Crystal & Symmetry & System & Functional & Remark & Result \\
\hline
HfSn4Se10 & P-3m1 & - & SevenNet-l3i5+D3(BJ) (machine-learned potential) & - & lowest optical-branch frequency at the BZ center (negative for an imaginary mode) 12.96 cm-1 \\
BaLaFeAsO$_6$ & #8 & - & PBEsol & - & cell volume per atom 12.2 Å³ per atom \\
cubic Laves phase ZrCo$_2$ & - & - & MACE-MPA-0 (machine-learned potential) & without LO-TO splitting & highest-frequency Γ mode without LO–TO splitting 278 cm-1 \\
CeLi$_2$In & #123 & - & HSE06 & - & calculated VBM–CBM gap 0.00 eV \\
Cd3PbTe4 & Pm-3m & - & PBEsol & - & ν$_H$ 0.301; isotropic aggregate V$_P$ 3.327 km/s; aggregate shear-wave velocity V$_S$ 1.774 km/s; Θ$_D$ (elastic) 193.6 K \\
CrCo$_2$PdN & #123 & +0.8% [001] uniaxial strain & PBEsol & - & calculated VBM–CBM gap 0.00 eV \\
Co$_2$Ag$_2$Cu & #160 & - & MACE-MPA-0 (machine-learned potential) & - & lowest optical-branch frequency at the BZ center (negative for an imaginary mode) 50.40 cm-1 \\
TaRu2P2 & P-3m1 & on the lattice of TaNi2P2 & HSE06 & - & density of states N(E) averaged over approximately E$_F$ ± 0.2 eV 0.374 states/eV per atom \\
SrCuO$_6$I & #163 & - & PBEsol+DMFT & - & largest long-lived d-shell local moment in the paramagnetic state 1.604 Bohr magnetons; largest instantaneous d-electron local moment 1.690 Bohr magnetons \\
Zr$_2$TiMo$_9$ & #71 & - & PBEsol & - & cell volume per atom 16.1 Å³ per atom \\
SrZnGeSe4 & Ama2 & - & r2SCAN & - & formation enthalpy -1.08 eV per atom \\
SbAuF$_6$ & #225 & - & mTASK & - & calculated VBM–CBM gap 1.37 eV \\
Co$_3$Pt & #139 & -1.5% [001] uniaxial strain & PBEsol & - & net spin moment 1.38 Bohr magnetons per atom \\
tungsten dioxide & #15 & - & r2SCAN+D3(BJ) & - & density of states N(E) averaged over approximately E$_F$ ± 0.2 eV 0.307 states/eV per atom \\
MnNi$_3$Se$_2$S$_2$ & #35 & - & MS1 & doubtful: it includes the strain energy of another functional's geometry & formation enthalpy -0.32 eV per atom \\
Nb3InO9 & P6mm & - & PET-OMat-S (machine-learned potential) & - & cell volume per atom 15.4 Å³ per atom \\